Computed values

Within HSE06, a sheet of BiSbSeTe2 (P2/m) (2 layers) is found to have an electron affinity of 4.4 eV.